AlGa2MgCa, (100) film, slab thickness of about 11 Å | HISS | N(E) within ~0.2 eV of EF: 0.303 states/eV per atom
AlPdSrBa in R3m | HSE03 | N(E) within ~0.2 eV of EF: 0.847 states/eV per atom | ⟨vF⟩: 3.652 10⁵ m/s
CuGe2P3 in Imm2, (010) surface, 11.3 Å film | r2SCAN+rVV10 | N(E) within ~0.2 eV of EF: 0.144 states/eV per atom
W4Ti3(100) in Fmm2, film 7.9 angstroms in thickness | HISS | N(E) within ~0.2 eV of EF: 0.677 states/eV per atom
BiSnCu2Au2(100) in I4mm, film 8.4 angstroms in thickness | BEEF-vdW (remark: doubtful) | N(E) within ~0.2 eV of EF: 0.410 states/eV per atom
Zr2N in I41/amd, (001) surface, 11.9 Å film | r²SCAN | N(E) within ~0.2 eV of EF: 0.479 states/eV per atom
MnP-type PdGe in Pnma | HISS | N(E) within ~0.2 eV of EF: 0.186 states/eV per atom
B1 AmP(110), film 6.0 angstroms in thickness | PBEsol+D4 | N(E) within ~0.2 eV of EF: 1.387 states/eV per atom | near-EF spin polarization: 81.93 % | maximum spin magnetic moment on a single atom: 5.979 μ_B
Zn2Au3Ti(110) in P4/mmm, film 10.8 angstroms in thickness | SCAN+rVV10 | N(E) within ~0.2 eV of EF: 0.476 states/eV per atom | maximum spin magnetic moment on a single atom: 1.068 μ_B
IrSr2N2(001) in I4/mmm, film 12.4 angstroms in thickness | r2SCAN+SOC | N(E) within ~0.2 eV of EF: 0.735 states/eV per atom
Zn2SrGeSi(100) in I4mm, film 8.7 angstroms in thickness | r2SCAN+SOC (remark: doubtful) | N(E) within ~0.2 eV of EF: 0.303 states/eV per atom
GaIrYLa(010) in Amm2, film 6.2 angstroms in thickness | r2SCAN+SOC | N(E) within ~0.2 eV of EF: 0.844 states/eV per atom
Sn2Ir, (311) film, thickness ~8 Å, Pb replacing the outermost Sn atoms | vdW-DF-cx | N(E) within ~0.2 eV of EF: 0.650 states/eV per atom
ordered LaGa0.8Al0.2 in P4/mmm | r²SCAN | N(E) within ~0.2 eV of EF: 0.465 states/eV per atom
WFr2Br6, (111) film, approximately 12 Å thick, indexed in the ordered unit cell, with I on the outermost Br sites | PBEsol | N(E) within ~0.2 eV of EF: 1.170 states/eV per atom
Bi2In2Au3(110) in C2/m, film 4.1 angstroms in thickness | mBEEF | N(E) within ~0.2 eV of EF: 0.524 states/eV per atom
AgSr2, (101) film, thickness ~10 Å, Ba replacing the outermost Sr atoms | optB88-vdW | N(E) within ~0.2 eV of EF: 0.942 states/eV per atom
CuTi2H2(100) in I4/mmm, film 9.3 angstroms in thickness | optB88-vdW | N(E) within ~0.2 eV of EF: 0.702 states/eV per atom
Ga3ZnY, (100) film, slab thickness of about 8 Å | PBEsol (remark: doubtful) | N(E) within ~0.2 eV of EF: 0.321 states/eV per atom
Cu5AgPt4, (101) film, ~8 Å slab cut parallel to {501} of the tetragonal parent structure, with Ru occupying the outermost Cu sites | r²SCAN | N(E) within ~0.2 eV of EF: 0.755 states/eV per atom | near-EF spin polarization: -8.39 % | maximum spin magnetic moment on a single atom: 1.605 μ_B
Zn6MnMg in Amm2 | PBEsol | N(E) within ~0.2 eV of EF: 0.362 states/eV per atom | near-EF spin polarization: -24.68 % | maximum spin magnetic moment on a single atom: 2.918 μ_B
ZnYMg(10-10) in P-62m, film 6.4 angstroms in thickness | vdW-DF3-opt2 | N(E) within ~0.2 eV of EF: 1.153 states/eV per atom
VCrMnGe in F-43m, (110) surface, 4.1 Å film | r2SCAN+rVV10 (remark: doubtful) | N(E) within ~0.2 eV of EF: 0.497 states/eV per atom | near-EF spin polarization: -12.96 % | maximum spin magnetic moment on a single atom: 3.309 μ_B
Hf5RuRh4 in P4/mmm, (110) surface, 9.3 Å film | LDA | N(E) within ~0.2 eV of EF: 0.593 states/eV per atom